TiCoRuNb (#216) was studied in MS-PBEl (remark: not the ground state), where its volume equals 14.7 Å³/atom.